First-principles data

In3GaP4 in P-43m was studied in r2SCAN+rVV10, where its bulk modulus equals 75 GPa. Within r2SCAN meta-GGA, KCrO2 (potassium chromite) in P6_3/mmc is found to have a bulk modulus of 128 GPa. Sc2OsIr in Fm-3m was studied in r2SCAN meta-GGA, where its bulk modulus equals 179 GPa. V2C in P-3m1 was studied in DFT (PBEsol), where its bulk modulus equals 235 GPa. Ti4WC5 in C2/m was studied in r2SCAN meta-GGA, where its bulk modulus equals 290 GPa. Within r2SCAN+rVV10, Ti6Ge5 in Ibam is found to have a bulk modulus of 142 GPa. Within r2SCAN meta-GGA, Pd4AlSb in Pnma is found to have a bulk modulus of 147 GPa. Within r2SCAN+rVV10, MgZrN2 in R-3m is found to have a bulk modulus of 193 GPa. Ba4Ru6O19 in I23 was studied in r2SCAN meta-GGA, where its bulk modulus equals 113 GPa. MoCo23Rh24As24 in Pm was studied in r2SCAN meta-GGA, where its bulk modulus equals 195 GPa. Within r2SCAN meta-GGA, Ti3NbN4 in Pm-3m is found to have a bulk modulus of 304 GPa. MgCd3Se4 in I-42m was studied in r2SCAN+rVV10, where its bulk modulus equals 53 GPa. Within r2SCAN meta-GGA, Sc2CO in R-3m is found to have a bulk modulus of 174 GPa. Ga14AlVO24 in P1 was studied in r2SCAN meta-GGA, where its bulk modulus equals 183 GPa. Within r2SCAN meta-GGA, HgZn2Se3 in Imm2 is found to have a bulk modulus of 60 GPa. Within r2SCAN meta-GGA, Ir3Si2 in P-3m1 is found to have a bulk modulus of 264 GPa.